{"compound": "hafnon (HfSiO₄)", "system": "pair made of antisite silicon on the hafnium sublattice and a fluorine substitutional on oxygen, lowest-energy configuration for each charge state", "method": "HSE06 hybrid DFT", "remark": "the supercell may bias an open shell's anisotropy; not checked against measurements", "change in defect formation energy at -1.5% volumetric strain under hydrostatic deformation, charge state 0 [meV]": 37, "change in defect formation energy at +1.5% volumetric strain under hydrostatic deformation, charge state 0 [meV]": -70, "strain-induced shift in formation energy under +2% in-plane biaxial strain on (001), charge state q = 0 [meV]": -218, "formation energy at -1% strain under [100] uniaxial stress relative to the unstrained crystal, charge state 0, energetically most favourable orientation [meV]": -56, "formation energy at +1% strain under [100] uniaxial stress relative to the unstrained crystal, charge state 0, energetically most favourable orientation [meV]": -54}
{"compound": "alpha-Al2O3", "space_group": "R-3c", "system": "Co on Al's site, charge -2, spin 1, about C3 symmetry", "method": "DD-PBE0 on HSE06 geometries", "spin population summed over all Al atoms [electrons]": -0.01, "spin population summed over all Co atoms [electrons]": 1.90, "spin population summed over all O atoms [electrons]": 0.11}
{"compound": "SiF₃-Si(SiH₃)₂GeH₃ + H₂O₂ reaction in water (Si-Si bond oxidation, SiGe cluster model)", "system": "explicit solvation by 3 extra waters, 1 molar etchant, oxidation in more than one elementary step", "method": "r2SCAN-D4/SMD//B3LYP-D4", "remark": "this method missed its lab check; the change with temperature is unreliable", "decadic logarithm of the Eyring–Polanyi rate per bond in s⁻¹ at 80 °C with etchant at 1 mol dm⁻³": 7.7}
{"compound": "amorphous Ga-Zn oxide (Ga:Zn = 2:1)", "system": "Ga atom (bonded to 4 O; 3.99 Å from the defect) at an O vacancy holding one H (charge +1; as H on metal; the missing O was bonded to 3 Ga; nearest metals Ga at 1.6 Å, Ga at 2.2 Å, Ga at 2.7 Å, Zn at 3.2 Å and Ga at 3.5 Å)", "method": "r2SCAN meta-GGA", "remark": "such values missed their lab check; a learned potential made the glass", "quadrupole interaction constant C_Q of the ⁷¹Ga nucleus [MHz]": 23.7, "asymmetry ηQ of the quadrupole coupling tensor": 0.89}
{"compound": "a-InGaZnO (In:Ga:Zn = 10:1:1)", "system": "Zn atom (bonded to 4 O; to 5 O without the defect; 2.61 Å from the defect) at an O vacancy (charge 0; the missing O was bonded to 2 In, 1 Ga and 1 Zn; nearest metals In at 1.4 Å, Ga at 1.7 Å, In at 2.5 Å, Zn at 2.6 Å and In at 3.5 Å)", "method": "r2SCAN meta-GGA", "remark": "not checked against measurements; a learned potential made the glass; with the core hole its sign may differ", "Zn 1s binding energy shift in the initial-state approximation, relative to the Zn mean in the pristine film [eV]": -0.24, "Zn 1s BE shift (initial state only, same atom, defective minus pristine) [eV]": 0.12}
{"compound": "H/Si(110) at a coverage of one H on every top-layer Si atom", "system": "etch step (*Si)Si(OH)3 + H2O(g) + H2O(g) → *SiH + H2O(g) + Si(OH)4(g) (H2O breaking the last Si-Si back bond, with a second H2O as the proton's relay; once the site has reacted with 2 H2O), 1.25 nm² supercell", "method": "transition-state theory on RPBE//r2SCAN+rVV10", "remark": "r2SCAN+rVV10 missed its lab check on barriers; a lower path may exist; in some methods the barrier is that of a needless saddle; the relay never takes the proton", "log₁₀ of the surface reaction rate constant k (s⁻¹) from the adsorbed state at 25 °C": -11.5, "log₁₀ of the surface reaction rate constant k (s⁻¹) from the adsorbed state at 250 °C": -1.4, "log₁₀ of the surface reaction rate constant k (s⁻¹) from the adsorbed state at 600 °C": 4.0}
{"compound": "clean Ni(111)", "system": "ordered monolayer of the phosphonic acid C12H24F3O3P (R-PO(OH)2 → RPO3H* + ½ H2, R = 12,12,12-trifluorododecyl), packing density 3.85 molecules/nm², 1 per supercell", "method": "BEEF-vdW on rev-vdW-DF2 geometries", "remark": "not checked against measurements; uncertain by about 0.2 μB", "change in the ferromagnetic slab's spin magnetic moment on monolayer formation [μB per molecule]": 0.2}
{"compound": "Br-Ge(100) surface (2×1, 1 Br on each dimer atom)", "system": "etch step (*Ge)GeBr3 + HCl(g) → *GeH + GeBr3Cl(g) (HCl breaking the last Ge-Ge back bond; once the site has reacted with 2 Br2), 1.28 nm² supercell", "method": "r2SCAN+rVV10", "remark": "includes the strain of a crowded layer; its k-points omit Γ, so the gap may be too wide; may include the relief of strain in an etched pit; other bonds change too", "vacuum-referenced energy of the slab's highest occupied state after reaction and desorption of any volatile product [eV]": -6.10, "E_LUMO of the reacted slab (E_vac = 0, any gas product removed) [eV]": -4.71}
{"compound": "SiH₃Cl on Si-terminated CoSi₂(111) with 3.4 acac nm⁻² preadsorbed", "system": "1.49 nm² cell, acac: acetylacetonate", "method": "r2SCAN+rVV10//rev-vdW-DF2", "remark": "the same calculation in rev-vdW-DF2 missed its lab check on clean surfaces; the layer has a lower arrangement that the search missed; the clean surface's cell may differ in width", "change in adsorbate binding energy from the clean surface (positive = weakened, negative = strengthened) [eV]": 0.04}
{"compound": "amorphous HfO2 on amorphous InGa3Zn2O8", "system": "added Si atom (bonded to 4 O at 1.62 to 1.66 Å; 3.0 Å into the amorphous InGa3Zn2O8 from the interface) at Si on Ga's site with added H (charge +2; 1.8 Å into the amorphous InGa3Zn2O8 from the interface) in a stack", "method": "r2SCAN ΔSCF on HSE06 geometries", "remark": "atoms' shifts narrowly missed their lab check; one small model of the interface; includes a wider rearrangement of the stack", "Si 2p photoelectron binding energy Eb (from the a-InGa₃Zn₂O₈ valence-band top, scale anchored to one experimental line) [eV]": 100.75}
{"compound": "the product complex of the gas-phase silylation Cu(dmap)2 + SiHCl3 → Cu(SiCl3)(dmap) + Hdmap", "system": "doublet; Hdmap: 1-dimethylamino-2-propanol, dmap: 1-dimethylamino-2-propoxide", "method": "PBE0-D3(BJ)//ωB97X-D3(BJ)", "remark": "not checked against measurements", "relative enthalpy ΔH at 298 K (isolated reactants taken as zero) [kJ mol⁻¹]": -41.6}
{"compound": "the gas-phase oxidative addition RhCl3 + Si2H6 → Rh(SiH3)2Cl3", "method": "ωB97X-D3(BJ)", "remark": "a species has a lower, rearranged form; an atom bridges the metal and another atom in the product; a species is a high-lying triplet, not what would really form", "interatomic distance across the former Si–Si bond in the product [Å]": 3.02, "bond order (Mayer) of the cleaved silicon–silicon bond in the reaction product": 0.10, "product Rh-Si bond length, shorter new bond [Å]": 2.38, "product-state Mayer bond order of the shorter Rh-Si bond formed": 0.76, "longer new Rh-Si bond length in the product [Å]": 2.43, "Mayer bond order of the longer newly formed Rh-Si bond in the product": 0.72}
{"compound": "SrTiO₃ (amorphous)", "system": "reaction Sr-O + NH3 → Sr-NH2 + H-O of one molecule with one Sr-O bond, at one 2.79 Å bond picked as typical, with the attacked Sr bonded to 8 O, and the leaving O to 3 Ti and 2 Sr at angles of 75°, 83°, 88° and 161° to the bond", "method": "PBE0-D3(BJ) on r2SCAN+rVV10 geometries", "remark": "not checked against measurements; a learned potential made the glass; other bonds change too; the search is unsure in glasses with a metal", "ΔE(free molecule + empty glass → pre-reaction complex) [eV]": 1.03}
{"compound": "hexagonal La₂O₃", "system": "pair made of an yttrium substitutional on lanthanum and a hafnium substitutional on lanthanum, charge 0, spin 1/2, about C1 symmetry, nucleus: La with 7 O at 2.34 to 2.75 Å, 3.85 Å from the atom with the most spin", "method": "r2SCAN on HSE06 geometries", "spin-up minus spin-down electron count in the atom's Voronoi cell [electrons]": 0.007}
{"compound": "anatase TiO₂ (101) (bulk I41/amd, free-standing slab, 6 cation layers)", "system": "2×1 cell, bare, 1 Ba on Ti sites and 1 O vacancy per 39 Å² cell, dopants in the outermost cation layer", "method": "r2SCAN+rVV10", "remark": "not checked against measurements", "solution energy (taking up rock-salt BaO and giving off rutile TiO2) [eV per Ba]": -0.804, "doping-induced change in the vacuum level difference (dopant-side surface minus opposite surface) [eV]": -2.50}
{"compound": "bare a-HfO₂ modified by 2:1 F-for-O replacement (2.5/nm²)", "system": "recoil ejection of HfF from the surface, kick along the outward surface normal applied to HfF as a unit, bridging ligands included, 3 Hf-O, 3 Hf-F and 1 F-Hf surface bonds, Hf 2.83 Å beneath the topmost atom, 1.19 nm² supercell, T = 0 K", "method": "r2SCAN meta-GGA", "remark": "not checked against measurements; a learned potential made the glass", "energy to remove a neutral HfF fragment to infinity without any relaxation [eV]": 21.16}
{"compound": "a-InGaZnO (In:Ga:Zn = 1:3:2)", "system": "In atom (neighbours O at 2.03, 2.15, 2.24, 2.35 and 2.53 Å; H at 1.88 Å; nearest metal Zn at 3.10 Å; 1.86 Å from the defect) at an O vacancy holding one H (charge +1; as H on metal; the missing O was bonded to 2 In and 1 Ga; nearest metals In at 1.9 Å, In at 2.1 Å, Ga at 2.8 Å, Zn at 3.3 Å and Ga at 3.4 Å)", "method": "r2SCAN ΔSCF", "remark": "not checked against measurements; a learned potential made the glass; without the cell's charged background, about 0.2 eV higher per unit of positive charge", "In 3d chemical shift in binding energy, referenced to the average of all In sites in the defect-free film [eV]": 0.30}
{"compound": "pristine InP(110)", "system": "surface P atom (bonded to 3 In, and to O of the adsorbate; 0.2 Å below the adsorbate-free surface's top heavy atom; one of 2 alike) beside intact adsorbed RuO4, 0.68 nm⁻² coverage", "method": "r2SCAN ΔSCF on r2SCAN+rVV10 geometries", "remark": "its lab check passed, but had no case like this; partly dissociated, with a bond stretched by over 18%; at best metastable, as a reacted form is lower", "P 2p3/2 binding energy (referenced to the vacuum level of the adsorbate-free surface, calibrated to one measured line) [eV]": 134.69, "P 2p3/2 relative binding energy (substrate line set to zero) [eV]": 1.37, "P 2p3/2 XPS shift due to initial-state effects, measured from the substrate's own peak [eV]": 1.03, "final-state (screening) contribution to the P 2p3/2 binding energy shift from the substrate line [eV]": 0.34}
{"compound": "CCO on O/Mo(321) at an O precoverage of 18.9 atoms/nm²", "system": "1.11 nm² surface supercell", "method": "r2SCAN+rVV10//rev-vdW-DF2", "remark": "the same calculation in rev-vdW-DF2 missed its lab check on clean surfaces; the surface itself rearranges; the layer rearranges into a lower form than its reference; an adsorbed state may be short-lived; may include a further rebuilding of the surface", "formation energy relative to CH₄(g), H₂O(g) and H₂(g) [eV]": 5.11, "change in adsorbate binding energy from the clean surface (positive = weakened, negative = strengthened) [eV]": 3.42}
{"compound": "monoclinic ZrO₂", "system": "pair made of a tantalum substitutional on zirconium and a nitrogen substitutional on oxygen, charge +1, spin 1/2, on the O site with 3 Zr at a mean 2.09 Å, about C1 symmetry, nucleus: N with 1 Ta at 2.03 Å and 2 Zr at 2.18 to 2.25 Å, part of the defect and with the most spin", "method": "r2SCAN on HSE06 geometries", "remark": "this charge is never the stable one; in a test radical the isotropic part was over 25% off the all-electron value", "a_iso(¹⁴N) [MHz]": 42.5, "dipolar hyperfine coupling T of ¹⁴N (A∥ = A_iso + 2T) [MHz]": 36.0}
{"compound": "one Al adatom on Al(111) with substitutional Co at x = 0.25 in the first atomic layer", "method": "transition-state theory on RPBE with PBEsol's prefactor", "remark": "not checked against measurements; the adatom is partly embedded, or the surface buckles under it; probably depends on the cell's size; the clean slab's structure differs between functionals; the added element's arrangement is assumed; the prefactor is assumed, and may be tenfold off", "surface-diffusion hop rate per path, lowest-barrier direction, 25 °C [s⁻¹]": 4.4e-10, "surface-diffusion hop rate per path, lowest-barrier direction, 100 °C [s⁻¹]": 1.3e-05, "surface-diffusion hop rate per path, lowest-barrier direction, 250 °C [s⁻¹]": 1.5, "surface-diffusion hop rate per path, lowest-barrier direction, 400 °C [s⁻¹]": 1000}
{"compound": "amorphous indium zinc oxide with an atomic In:Zn ratio of 5:1", "system": "O atom (bonded to 3 In and 1 Zn; 3.99 Å from the defect) at an O vacancy holding one H (charge -1; as H on metal; the missing O was bonded to 4 In; nearest metals In at 1.7 Å, In at 2.4 Å, In at 2.4 Å, In at 2.8 Å and Zn at 3.4 Å)", "method": "r2SCAN meta-GGA", "remark": "not checked against measurements; a learned potential made the glass; metals trap two of the electrons, and in HSE06 such forms are almost never as stable as charge +1; without the cell's charged background, about 0.2 eV higher per unit of positive charge; with the core hole its sign may differ", "O 1s binding energy shift in the initial-state approximation, relative to the O mean in the pristine film [eV]": -0.15, "O 1s BE shift (initial state only, same atom, defective minus pristine) [eV]": -0.09}
{"compound": "Co substituting for Al at the coincidence interface of RuAl(110) with N-terminated TiN(111)", "system": "one impurity atom per 1.64 nm², near-coincidence match of 13:21 surface cells, in-plane rotation 11.3°, misfit accommodated by straining TiN 1.7% and -1.2%", "method": "r2SCAN meta-GGA", "remark": "not checked against measurements; an idealized interface, with no sites tried inside the TiN; the host has moments that may be an artifact", "E_seg,FS (substitutional site in bulk RuAl, solute on the RuAl fracture surface, negative if favourable) [eV]": -0.01}
{"compound": "adsorbed CHCOH on Al/Ru-terminated RuAl(110)", "method": "rev-vdW-DF2", "smallest bond length between C of the adsorbate and Al of the surface [Å]": 2.09, "smallest bond length between C of the adsorbate and Ru of the surface [Å]": 2.16, "C–H bond distance in the adsorbate [Å]": 1.10, "internal C-C bond length of the adsorbate [Å]": 1.40, "C–O bond distance in the adsorbate [Å]": 1.38, "O–H bond distance in the adsorbate [Å]": 0.98}